Crystal, Theory, Remark, Electron barrier [eV], Hole barrier [eV]
TiRu on SiGe(110), r²SCAN with HSE06 band edges, this method failed its lab check, 0.73, 0.31
P6/mmm ZrB2(10-11) on I4/mcm SrS2(001), r²SCAN+rVV10 with HSE06 band edges, this method failed a lab check: a barrier's change between two metals on one substrate, 1.31, 1.06